Simulation summary

According to r2SCAN molecular dynamics, the recoil ejection of ZrCl3 from the surface of monoclinic-phase ZrO2 (-111), bare prior to replacing O with 2 Cl (5.3 per square nanometre) (ZrCl3 recoiling as a unit along the outward normal, bound to the surface by 3 Zr–Cl bonds, its Zr initially 1.59 Å below the uppermost atom, 1.33 nm² supercell at 0 K) (remark: not checked against measurements; may be off, as the trajectory didn't conserve energy well) has an outward kinetic energy left to the ZrCl4 once it has escaped (estimated after a recoil of 2.031 eV) of 0.01 eV.